At the transition-state theory on rev-vdW-DF2//r2SCAN+rVV10 (no better than guessing on published processes) level, the initial uptake of bis(ethylcyclopentadienyl)ruthenium with no inhibitor on bare Ru(0001) versus β-Si3N4(0001) with 6.0 Si-H and 6.0 NH per nm² (precursor at 10 Pa) (remark: this method missed its lab check on sticking probabilities; first steps on ideal surfaces, not a film's selectivity; this approach missed its lab check on selectivity; uptake on Ru(0001) may be too high) shows a log10(r(Ru(0001))/r(H-terminated Si3N4)) at 150 °C of 28.0, a log10(r(Ru(0001))/r(H-terminated Si3N4)) at 250 °C of 23.6 and a log10(r(Ru(0001))/r(H-terminated Si3N4)) at 350 °C of 20.6.